r2SCAN+rVV10 run on amorphous SiO2 slab bearing 4.1 OH per square nanometer of surface, band of the O-H stretch of hydrogen-bonded OH bonded to Si (the 3rd highest in wavenumber of 3 such; one mode per cell) at the reacting site after the step O-H* + SiMe3(OEt) → O-SiMe2(OEt)* + CH4, 1.5 nm² surface cell (remark: not checked against measurements; one small patch, and a learned potential made the glass; the product may have lower forms) finished: integrated IR absorption intensity per cell, polarised along the surface normal = 78 km/mol